Simulation summary

Formula; Space group; Method; Result
Co3In3P4; P1; r²SCAN+rVV10; cell volume per atom 17.5 A^3/atom
Ba₃B₁₉O₇; C2, No. 5; r²SCAN; enthalpy of formation -1.38 eV/atom